Computed values

| formula | space group | system | functional | remark | result | measured |
|---|---|---|---|---|---|---|
| HfSnS3Te | P3m1 | - | r2SCAN+SOC | - | DOS within ~0.2 eV of E_F 0.216 states/eV per atom | - |
| RuIr7 | Fm-3m, cubic | - | HSEsol | - | calculated E_gap 0.00 eV | - |
| LaNiAs | P63/mmc, hexagonal | constrained to the LaNiSb lattice | HSE06 | - | DOS within ~0.2 eV of E_F 0.135 states/eV per atom; largest single-site spin moment (m_max) 0.000 Bohr magnetons | - |
| Y2ZnSnO6 | C2/m, monoclinic | under 7.5 GPa pressure | r2SCAN | - | volume 11.9 Å3/atom | - |
| Ga2Al2PAs3 | P3m1 | +2% uniaxial strain along [0001] | GFN1-xTB (tight binding) | - | strain energy 3.080 meV atom⁻¹; uniaxial normal stress (compression negative) 2.162 GPa | - |
| CF4 | Cmc21 | - | HSE06+D3 | - | maximum distance from C to its first-shell neighbors 1.327 angstrom | - |
| Ti2GaN | R-3m, rhombohedral | - | HSE06 | - | bulk modulus B_0 175 GPa | Ti2GaN (MAX 211): bulk modulus = 189 GPa (anvil cell compression) |
| Mo3S2Te4 | P3m1, trigonal | under 3 GPa pressure | vdW-DF-cx | - | volume 22.0 Å3/atom | - |
| Ba5As2OSe | P4/mmm, tetragonal | - | HSE06 | - | elastic stiffness c33 73.58 GPa; elastic stiffness c44 19.98 GPa; ν_H 0.253; polycrystalline longitudinal sound velocity 3.748 km s⁻¹; v_t (polycrystal) 2.155 km s⁻¹; elastic Debye temperature θ_D 218.9 K | - |
| HfFePb2O6 | Fm-3m, cubic | - | TM | - | net magnetization 0.20 μB/atom | - |
| Hf3S | P6322 | - | r2SCAN | without LO-TO splitting | maximum zone-center phonon frequency (no LO-TO splitting) 420 cm-1 | - |
| AgCu | P4/mmm | -2% uniaxial strain along [100] | EAM (force field) | - | volume 14.5 Å3/atom | - |
| CoAgCu3 | R3m, rhombohedral | - | vdW-DF-C09 | doubtful: it includes the strain energy of another functional's geometry | heat of formation 0.19 eV atom⁻¹ | - |
| Ta4Re | I4/m, tetragonal | - | LAK | - | DOS within ~0.2 eV of E_F 0.744 states/eV per atom | - |
| CaAgAsS4 | C2, monoclinic | - | PBEsol | - | volume 25.2 Å3/atom | - |
| PtInSi | P4/nmm | - | LDA (VWN) | - | DOS within ~0.2 eV of E_F 0.337 states/eV per atom | - |